The reaction WCl5 → WCl4* + Cl* at a full inhibitor layer of butanethiol (bound by BuSH → C4H9S* + ½ H2; 6.1 per nm²) on clean (110) surface of tungsten (cell footprint 1.48 nm², gas pressure set to 10 Pa) was studied in transition-state theory on r2SCAN+rVV10 (remark: not checked against measurements; from a constrained structure, not a true saddle; the adsorbed precursor is ionized, so this holds only at about one per cell; the inhibitors move aside, over an unknown barrier; the top may be a constrained point on the way into the layer; with estimated vibrations), where its log10 of the rate constant of the reaction from the adsorbed state in s⁻¹ (400 °C) equals -10.5.

Within transition-state theory on rev-vdW-DF2//r2SCAN+rVV10, the reaction Ru(tmm)(CO)3 → Ru(tmm)(CO)2* + CO (Ru(tmm)(CO)3 = tricarbonyl(trimethylenemethane)ruthenium) at a full inhibitor layer of (dimethylamino)trimethylsilane (bound by SiMe3(NMe2) + H* → SiC3H9* + C2H7N; 2.5 per nm²), less one molecule per cell, on low-cristobalite SiO$_2$(101) carrying 4.9 single (non-geminal) silanols per nm² (cell footprint 1.63 nm², gas pressure set to 10 Pa) (remark: not checked against measurements; with estimated vibrations) is found to have a log10 of the rate constant of the reaction from the adsorbed state in s⁻¹ (250 °C) of -4.3.

The reaction [C5H4N]* + Mo(CO)6 → [C5H4N]Mo(CO)5* + CO at a full inhibitor layer of pyridine (bound by pyridine → C5H4N* + ½ H2; 4.5 per nm²) on bare (100) face of TiN (cell footprint 1.78 nm², gas pressure set to 10 Pa) was studied in transition-state theory on optB88-vdW//r2SCAN+rVV10 (remark: not checked against measurements; from a constrained structure, not a true saddle; its electronic state is in doubt; with estimated vibrations), where its log10 of the rate constant of the reaction from the adsorbed state in s⁻¹ (250 °C) equals -42.6.

The reaction Ru(chd)(CO)2* + H2 → Ru(chd)(CO)(H2)* + CO on a-HfO$_2$ (6.7 OH nm⁻²) bearing Ru(chd)(CO)$_2$* from Ru(chd)(CO)$_3$ → Ru(chd)(CO)$_2$* + CO (cell footprint 1.19 nm², gas pressure set to 10 Pa) was studied in transition-state theory on ωB97M-V//r2SCAN+rVV10 (remark: not checked against measurements; one patch of a glass that a learned potential made; with estimated vibrations), where its log10 of the rate constant of the reaction from the adsorbed state in s⁻¹ (250 °C) equals -1.7.

Within transition-state theory on rev-vdW-DF2//r2SCAN+rVV10, the reaction HfCp(NMe2)3 → Hf(C5H5)(NMe2)2* + NMe2* (HfCp(NMe2)3 = (cyclopentadienyl)tris(dimethylamido)hafnium) at a full inhibitor layer of butanoic acid (bound by nPrCOOH → C4H7O2* + ½ H2; 6.1 per nm²) on bare Cu(111) (1.48 nm² cell, gas at 10 Pa) (remark: not checked against measurements; a structure isn't fully relaxed; a surface atom is drawn up, over an unknown barrier; from a constrained structure, not a true saddle; its electronic state is in doubt; with estimated vibrations) is found to have a log10 of the rate constant of the reaction from the adsorbed state in s⁻¹ (250 °C) of -23.7.

The reaction Si(OH)(OtBu)3 → Si(OtBu)3* + OH* (Si(OH)(OtBu)3 = tris(tert-butoxy)(hydroxy)silane) at a full inhibitor layer of aniline (bound by aniline → C6H6N* + ½ H2; 2.6 per nm²), less one molecule per cell, on clean (110) surface of molybdenum (cell footprint 1.54 nm², gas pressure set to 10 Pa) was studied in transition-state theory on optB88-vdW//r2SCAN+rVV10 (remark: not checked against measurements; from a constrained structure, not a true saddle; with estimated vibrations), where its log10 of the rate constant of the reaction from the adsorbed state in s⁻¹ (250 °C) equals -3.9.

The reaction imidazole → N2C3H3* + H* (by N-H scission) on clean (0001) surface of ruthenium (cell footprint 1.01 nm², gas pressure set to 10 Pa) was studied in transition-state theory on optB88-vdW//r2SCAN+rVV10 (remark: r2SCAN+rVV10 missed its lab check on sticking probabilities; with estimated vibrations), where its log10 of the rate constant of the reaction from the adsorbed state in s⁻¹ (250 °C) equals 7.3.